DFT results

monoclinic Sn4SiGe3 [Cm], +1% strain applied along the [001] axis
functional: SevenNet-0+D3(BJ) (machine-learned potential)
wavenumber of the lowest-lying optical phonon at the Brillouin zone centre (negative if imaginary): 39.95 cm⁻¹

monoclinic SrCa4O5 [C2/m], -0.8% equibiaxial strain in (001)
functional: HISS
theoretical Eg: 5.99 eV

CdLa3O [Pm-3m]
functional: r²SCAN+D3(BJ)
remark: doubtful
average DOS within approximately ±0.2 eV of the Fermi level: 0.607 states/eV per atom

orthorhombic PtRh3 [Pmm2]
functional: PBEsol
ΔHf: 0.05 eV per atom